Simulation summary

Crystal & Symmetry & System & Theory & Remark & Result \\
\hline
non-crystalline HfO2 with an areal fluorine density of 6.7 atoms nm⁻² & - & reaction F* + SiMe3(NMe2) → NMe2* + SiMe3F (SiMe3(NMe2) = (dimethylamino)trimethylsilane), surface cell area 1.19 nm², p = 10 Pa & transition-state theory on r2SCAN+rVV10 & this method missed its lab check on sticking probabilities; one patch of a glass that a learned potential made; the slab has a lower form & Arrhenius parameter Ea for the rate constant from the adsorbed state at 250 °C 1.58 eV; log10 of the prefactor of the reaction from the adsorbed state in s⁻¹ at 250 °C 12.9; log k (base 10, k in s⁻¹) for the surface reaction from the adsorbed state at 250 °C -2.3; log10 of the rate constant of the reverse reaction in s⁻¹ at 250 °C 6.1; decadic logarithm of the reaction probability per incident molecule at 250 °C -8.1 \\
InGaZnO4 (IGZO) & P2/m & sulfur-on-oxygen substitution (SO), with an ordered cation distribution, O site with local environment 2 Ga + 2 Zn, mean neighbour distance 2.03 Å, net spin moment 0 μB when the charge is +2 and 1 μB when it is +1, in a metastable geometry when it is +2 & HSE06 & one charge is never the lowest (negative U); a lower electronic state was found; from an extrapolated curve; such values missed their lab check & structural relaxation energy of the q = +1 state from the atomic positions of the q = +2 state 3.13 eV \\
decomposition of chemisorbed or physisorbed TiHNF to surface-bound TiNF and H on N/Ti-terminated TiN(100) & - & - & r2SCAN+rVV10//rev-vdW-DF2 & the same calculation in rev-vdW-DF2 missed its lab check & energy barrier for the surface reaction from the adsorbed initial state 1.75 eV \\
Hf0.5Zr0.5O2:Si (Pca2₁, Si on 3.12% of cation sites) & - & mechanically free, single Zr16Hf15SiO64 SQS, monodomain, long axis as 1, polarization as 3, sign of P taken from the fluorite reference & r²SCAN & not checked against measurements & stiffness tensor element c11 365 GPa; stiffness tensor element c22 387 GPa; stiffness tensor element c33 377 GPa; stiffness tensor element c23 131 GPa; stiffness tensor element c13 107 GPa; stiffness tensor element c12 140 GPa \\
free pair of neutral hydrogen and platinum atoms & - & lowest potential curve found, separated-atom asymptote set to zero & scalar-relativistic LDA & not checked against measurements & potential energy of interaction with the atoms 0.07 Å apart 8431.7 eV; potential energy of interaction with the atoms 0.1 Å apart 4795.9 eV; potential energy of interaction with the atoms 0.125 Å apart 3275.8 eV; potential energy of interaction with the atoms 0.15 Å apart 2337.9 eV; potential energy of interaction with the atoms 0.2 Å apart 1295.7 eV; potential energy of interaction with the atoms 0.25 Å apart 789.3 eV \\
non-crystalline SiO2 with 4.1 surface OH groups per square nanometer & - & bis(diethylamino)silane adsorbed on a full inhibitor layer of (dimethylamino)trimethylsilane (bound by SiMe3(NMe2) + H* → SiC3H9* + C2H7N; 2.8 per nm²), less one molecule per cell,, surface cell area 1.45 nm², p = 10 Pa & transition-state theory on optB88-vdW//r2SCAN+rVV10 & not checked against measurements; one patch of a glass that a learned potential made; the slab has a lower form; with estimated vibrations & common logarithm of the fraction of sites occupied by the intact molecule at equilibrium at 250 °C, disregarding reactions -6.0 \\
Cu(dmap)2 adsorbed on Al-terminated θ-CuAl2(001) precovered with 21.9 Cu per nm² & - & 1.83 nm² cell, dmap: 1-dimethylamino-2-propoxide & optB88-vdW//rev-vdW-DF2 & the same calculation in rev-vdW-DF2 missed its lab check on clean surfaces; the surface itself rearranges; a bond is so stretched that an adsorbate may be little more than its pieces; the layer has a lower arrangement that the search missed; the layer is metastable; it binds differently on the clean surface & shift in adsorption energy vs. the clean surface (positive if weaker) 0.46 eV \\
the reaction SiH2OC(CF3)(CHC(CF3)(O))* → SiHOC(CF3)(CHC(CF3)(O))* + H* on Ru(0001) & - & - & RPBE//rev-vdW-DF2 & - & energy barrier for the surface reaction from the adsorbed initial state 0.06 eV \\
N dopant in an interstitial position at the Σ5 [001](210) symmetric tilt grain boundary in RuAl of CsCl type & - & solute coverage of one atom per 1.19 nm² & r²SCAN & not checked against measurements & segregation energy for the energetically preferred site, interstitial solute in bulk RuAl as reference (negative = stable segregation) -0.13 eV \\
Si (silicon) & - & substitutional beryllium (BeSi), charge -1, spin 1/2, about C3v symmetry, nucleus: Si with 3 Si at 2.36 Å and 1 Be at 2.37 Å, with the most spin & PBEsol on HSE06 geometries & probably depends on the cell's size & atomic spin population (Voronoi partitioning) 0.116 electrons \\
elementary step TiCl4* + AlH2* → AlH2Cl* + TiCl3* on the Al-terminated (110) surface of γ-TiAl & - & - & harmonic transition-state theory on RPBE//rev-vdW-DF2 & - & log10 k_fwd (s⁻¹ per site, unit coverages) at 200 °C 8.7; log10 k_fwd (s⁻¹ per site, unit coverages) at 300 °C 9.5; log10 k_fwd (s⁻¹ per site, unit coverages) at 400 °C 10.0 \\
amorphous Si3N4 with 4.3×10¹⁴ cm⁻² NH2 and 4.3×10¹⁴ cm⁻² NH & - & reaction C7H5O2* + H* → PhCOOH at a full inhibitor layer of benzoic acid (bound by PhCOOH + NH2* → C7H5O2* + NH3; 4.3 per nm²), lateral cell area: 1.16 nm² & transition-state theory on optB88-vdW//r2SCAN+rVV10 & r2SCAN+rVV10 missed its lab check on layers' densities and losses; its edge-sharing tetrahedra may be unusually reactive; one patch of a glass that a learned potential made; other bonds change too; the loss may only thin the layer; the saddle may be that of another motion; the slab has a lower form & lg(r_net / s⁻¹) per site, competing pathways excluded, T = 150 °C -22.5; lg(r_net / s⁻¹) per site, competing pathways excluded, T = 250 °C -14.5; lg(r_net / s⁻¹) per site, competing pathways excluded, T = 350 °C -9.1; lg(r_net / s⁻¹) per site, competing pathways excluded, T = 450 °C -5.3 \\
the gas-phase dissociative ionization e⁻ + ZnH(OtBu) → ZnH⁺ + OtBu + 2 e⁻ & - & - & r2SCAN-D4//ωB97X-D3(BJ) & not checked against measurements & 0 K thermochemical limit for the reaction 11.76 eV \\
[Cu(C3H5NO2S)(H2O)3] in aqueous solution & - & square pyramidal, doublet, ligand bound by 1 amine N and 1 thiol S; ligand, in any protonation state: L-cysteinate & B3LYP-D4/C-PCM with no outer waters & - & bond length r(O-H) at the H bearing the most positive charge 0.972 angstrom; ZPE correction 427.2 kJ mol⁻¹; number of atoms directly bonded to the copper atom 5 \\
free-standing Hf0.5Zr0.5O2 slab (parent phase: monoclinic P21/c, orientation: (011), cation layers: 8) & - & Hf/Zr alternating plane by plane, after adsorption of 2 H2O per side per 38 Å² cell & r2SCAN on r2SCAN+rVV10 geometries & the same calculation in r2SCAN+rVV10 missed its lab check & γ_surf (mean of both faces, relative to the crystal and free H2O at 0 K) 0.15 J m-2; integral adsorption energy per H2O, starting from the uncovered film (negative for exothermic uptake) -1.779 eV \\
the gas-phase dissociation GeBr3I → GeBr2I + Br & - & - & B2GP-PLYP-D3(BJ)//ωB97X-D3(BJ) & not checked against measurements & 0 K bond dissociation energy 3.02 eV \\